formula  space group  system  method  remark  result
SbSeCl  R3̄m, #166  2D sheet, 5 ML  TASK  -  hole mass (harmonic mean over directions) 2.296 m_e
CaYAsS  R3m, #160  -  r2SCAN  -  hole mass (harmonic mean over directions) 0.407 m_e; shear modulus (Hill average) 46.72 GPa; Young's modulus (Hill average) 113.5 GPa; elastic constant C11 129.2 GPa; elastic constant C12 34.34 GPa; elastic constant C13 38.63 GPa
Ga₂B₃P₅  Cm, #8  -  r2SCAN  -  hole mass (harmonic mean over directions) 0.278 m_e; median energy of the optical transitions 5.492 eV
Ba₂Ca₂SbBiS  I4mm, #107  -  r2SCAN  doubtful  hole mass (harmonic mean over directions) 0.268 m_e
Bi3Sb5O14  P1  -  PBEsol+D3  -  hole mass (harmonic mean over directions) 2.250 m_e
SnSi6Ge5  P1  -  r2SCAN  -  hole mass (harmonic mean over directions) 0.363 m_e
MgZn₃S₂TeSe  Pm, #6  -  PBEsol+D3(BJ)  -  hole mass (harmonic mean over directions) 0.308 m_e
ZrGeO4  P21/c  -  r²SCAN+rVV10  -  hole mass (harmonic mean over directions) 1.923 m_e
CsRbO  R3m, #160  -  MGGAC  doubtful  hole mass (harmonic mean over directions) 5.896 m_e
Hf3ZrN4O2  Amm2  -  mTASK  doubtful  hole mass (harmonic mean over directions) 0.713 m_e
Ba5Ta4O15  P-3m1  -  r2SCAN  -  hole mass (harmonic mean over directions) 1.531 m_e
Zn₅S₂SeTe₂  I4̄m2, #119  -  r²SCAN+rVV10  -  hole mass (harmonic mean over directions) 0.319 m_e